Calculated properties

Na2HfI6 (space group R-3) / r²SCAN+rVV10 / distance to the next valence band: 0.11 eV
KTm₂Cu₃Se₅ (space group Cmcm, orthorhombic) / DFT-r2SCAN / distance to the next valence band: 0.07 eV
C₈H₆O₅Zn (space group C2/c, monoclinic) / r²SCAN+rVV10 / distance to the next valence band: 0.26 eV
BaHfS₃ (space group Pm-3m, cubic) / r²SCAN+rVV10 / distance to the next valence band: 0.00 eV
NaLaTiO₄ (space group P4/nmm, tetragonal) / DFT-r2SCAN / distance to the next valence band: 0.00 eV
C19H16N2O2 (space group P-1) / r²SCAN+rVV10 / distance to the next valence band: 0.00 eV
thenardite (Na2SO4) (space group Fddd) / DFT-r2SCAN / distance to the next valence band: 0.09 eV
C6H7IO3 (space group P21) / r²SCAN+rVV10 / distance to the next valence band: 0.15 eV